Calculated properties

With r2SCAN meta-GGA, we obtain for a gallium substitutional paired with a vacancy (Ga(Ge)–V(Ge)) in germanium (-1 charge state, lattice parameters fixed at experimental values) (remark: the ground state's spin is unsure) a Bader charge of Ge (one atom 2.7 Å from the defect's centre) of 0.00 e, a Bader charge of Ge (mean over 2 atoms 2.8 Å from the defect's centre) of 0.03 e, a Bader charge of Ge (mean over 3 atoms 3.0 Å from the defect's centre) of -0.11 e, a Bader charge of Ge (mean over 2 atoms 4.0 Å from the defect's centre) of 0.00 e, a Bader charge of Ge (mean over 2 atoms 4.1 Å from the defect's centre) of -0.01 e and a Bader charge of Ge (one atom 4.2 Å from the defect's centre) of -0.03 e.